Computed values

The (101) facet of SnAg4Sb (space group P4/mmm) (13.6 Å film) was studied in MS1, where its work function φ equals 4.30 eV.
Within r2SCAN meta-GGA, the In(Bi) defect in BiNiLa (space group P63/mmc) (1 in 12) is found to have a substitutional energy of 1.09 eV.
Within r2SCAN meta-GGA, the (001) surface of IrIn2O6 (space group Pnnm) (8.7 Å film) is found to have an electronic DOS in a window of about ±0.2 eV centered on the Fermi energy of 0.498 states/eV per atom.
Within DFT (PBEsol), the (110) surface of Nb10C7 (space group C2/m) (9.7 Å film) is found to have a surface energy γ of 3.86 J m⁻².